Computed values

crystal; symmetry; system; method; result
cubic MnAu2Ga; Fm-3m, no. 225; -; PET-OMat-S (machine-learned potential); lowest Γ-point phonon frequency excluding acoustic modes (imaginary reported as negative) 78.60 cm^-1
HfNbCSn; P-3m1; -; SG4; DOS within ~0.2 eV of EF 0.358 states/eV per atom
cubic Fr2NaFeCl6; Fm-3m, no. 225; substitutional magnesium on the iron site, 1 out of 4; r²SCAN; "unit cell dimension a 10.47 Å; average distance from the impurity site to the 6 nearest atoms 2.525 Å; relative variation of the volume per atom 0.683 %"
trigonal CdZn7S7Se; P3m1, no. 156; substitutional phosphorus on the selenium site, 1 out of 4; HSE; theoretical HOMO-LUMO energy gap ΔEHL 0.000 eV
CaAl3Ge; P1; neutral Al vacancy (site 2 of 3), 25-atom cell; GGA-PBEsol; DOS within ~0.4 eV of EF 0.417 states/eV per atom
tetragonal TiNbZn2; P4/mmm, no. 123; neutral niobium vacancy, simulation box of 32 atoms; HSEsol; DOS within ~0.4 eV of EF 0.512 states/eV per atom
tetragonal Pt8Ga; I4/mmm, no. 139; (110) face, 11.7 Å thick film; HISS; theoretical electronic band gap 0.00 eV
LaPSe; Pnma; neutral Se vacancy, 24-atom cell, from the pure elements; SevenNet-l3i5 (machine-learned potential); formation energy 2.63 eV
orthorhombic CaTi3Bi4; Fmmm, no. 69; substitutional zirconium on the calcium site, 1 out of 4; HSE12; DOS within ~0.4 eV of EF 0.287 states/eV per atom
tetragonal CaMg2Au2; I4/mmm, no. 139; substitutional cadmium on the magnesium site, 1 out of 10; GGA-PBEsol; energy of substitution 0.25 eV
ullmannite-type IrBiSe; -; -; PET-MAD-S 1.6 (machine-learned potential); V/N 21.3 Å3/atom
La2Pt3Al4Sn; P-4m2; -; GGA-PBEsol; DOS within ~0.4 eV of EF 0.597 states/eV per atom